First-principles data

amorphous InGaZnO4 of low density (4.75 g/cm³), O atom (of a hydroxyl; neighbours Ga at 1.96 Å (which has 4 O), In at 2.20 Å (6 O), In at 2.49 Å (6 O); H at 0.982 Å; 0.98 Å from the defect) at interstitial H (charge +1; as a hydroxyl; nearest metals Zn at 2.4 Å, Ga at 2.5 Å, Ga at 2.6 Å, In at 2.8 Å and In at 3.0 Å) | r2SCAN ΔSCF (remark: a learned potential made the glass; includes a lasting rearrangement of the glass; without the cell's charged background, about 0.2 eV higher per unit of positive charge) | core-level O 1s binding-energy shift (relative to its element's mean in the defect-free film): 1.77 eV
EtI adsorbed on W(110), with half a layer of O in threefold hollows (2×1), molecular adsorption, coverage 0.88 nm⁻² | r2SCAN+rVV10 | shortest bond from adsorbate I to surface W: 2.91 Å | largest change in I-C bond length on adsorption: 0.067 Å | largest change in C-C bond length on adsorption: -0.009 Å | largest change in C-H bond length on adsorption: 0.005 Å
association complex formed by IrH(CO)4 and AlCl3 in the gas phase before they exchange ligands to yield IrCl(CO)4 and AlHCl2, spin-zero state | ωB97X-D3(BJ) | entropy at 298 K and 1 bar relative to the separated reactants: -165.0 J/(mol K) | Ir-Al distance (additional bond between the two reactants): 2.64 Å | Ir-Al Mayer bond order (additional bond between the two reactants): 0.32 | total Hirshfeld charge on the first reactant's atoms: 0.50 e
O3 on pristine freestanding graphene, molecular adsorption, coverage 0.77 nm⁻² | rev-vdW-DF2//r2SCAN+rVV10 | adsorption energy (negative if bound): -0.39 eV
the aqueous equilibrium [Ge(OH)4] + C6H6O2 ⇌ [Ge(C6H4O2)(OH)2(H2O)] + H2O, ligand, in any protonation state: catecholate | PBE0-D3(BJ)/SMD//B3LYP-D4 with 12 explicit outer waters (remark: not checked against measurements, and ωB97M-V/SMD's mean absolute error on binding constants is 1.8 log units) | log10 of the equilibrium constant at 25 °C: 0.4
bare Cu(111), ordered monolayer of the phosphonic acid C11H25O3P (R-PO(OH)2 → RPO3H* + ½ H2, R = undecyl), 5.21 molecules per nm², 2 per cell | optB88-vdW on rev-vdW-DF2 geometries (remark: not checked against measurements; noisy by about 0.05 eV) | work function of the uncoated surface: 5.09 eV
rutile TiO2 with 1 Hf for Ti in 8 formula units, (001) film at 0% biaxial strain, space group C2/m | DFT (PBEsol) (remark: not checked against measurements) | lowest zone-center optical phonon (24-atom cell, no LO-TO splitting): 43 cm-1 | highest zone-center optical phonon (24-atom cell, no LO-TO splitting): 807 cm-1
the reaction CH3OH* → CH3* + OH* on Sc/Si-terminated ScSi(010) (axes c < a < b) | harmonic transition-state theory on rev-vdW-DF2 (remark: this method missed its lab check on barriers; the program warned about an electronic state) | log10 of the forward rate constant in s⁻¹ (200 °C): 4.8 | log10 of the forward rate constant in s⁻¹ (300 °C): 6.2 | log10 of the forward rate constant in s⁻¹ (400 °C): 7.1 | log10 of the backward rate constant in s⁻¹ (300 °C, per site at unit coverages): -11.3
Si(110) with a single hydrogen atom chemisorbed on each first-layer silicon atom, etch step (*Si)(*SiH)2SiF + HCl(g) → (*Si)(*SiH)SiClF + *SiH2 (HCl breaking the Si-Si chain bond), 1.25 nm² supercell | transition-state theory on r2SCAN+rVV10 (remark: this method missed its lab check on barriers) | log10 of the rate of crossing the barrier in s⁻¹ (from the gas at 1 Torr, per free site, 25 °C): -21.5 | log10 of the rate of crossing the barrier in s⁻¹ (from the gas at 1 Torr, per free site, 250 °C): -11.0 | log10 of the rate of crossing the barrier in s⁻¹ (from the gas at 1 Torr, per free site, 600 °C): -5.3 | log10 of the rate constant of crossing the barrier in s⁻¹ (from the adsorbed state, 25 °C): -15.6 | log10 of the rate constant of crossing the barrier in s⁻¹ (from the adsorbed state, 250 °C): -3.8
cleavage of the WS2–S bond in gas-phase WS3 | r2SCAN-D4//ωB97X-D3(BJ) (remark: not checked against measurements; a ground state's spin is unsure) | bond dissociation energy at 0 K: 4.85 eV
a free-standing (100) film of 8 cation layers cut from rock salt (Fm-3m) MgO, 2×2 cell, with 2 NH3 taken up on each face per 35 Å² cell | r2SCAN+rVV10 (remark: not checked against measurements) | mean cation Bader charge in cation layer 1 (counted from the surface, mean of both faces): 1.67 e | mean cation Bader charge in cation layer 2 (counted from the surface, mean of both faces): 1.67 e | mean cation Bader charge in cation layer 3 (counted from the surface, mean of both faces): 1.67 e | mean cation Bader charge in cation layer 4 (counted from the surface, mean of both faces): 1.67 e
SiO2(101) (α-cristobalite, single SiOH: 4.9 nm⁻²), Cl atom (in CH3Cl2HfO; bonded to Hf; Cl-Hf 2.39 Å) of the adsorbed product of the step O-HfCl3* + MeOH → O-HfCl2(OMe)* + HCl (earlier: HfCl4 binds at O-H and loses Cl as HCl), 0.61 nm⁻² coverage | r2SCAN ΔSCF on r2SCAN+rVV10 geometries (remark: its lab check passed, but had no case like this; the product may have lower forms) | core-level Cl 2p3/2 binding energy (from the vacuum level of the adsorbate-free surface, calibrated to one measured line): 204.80 eV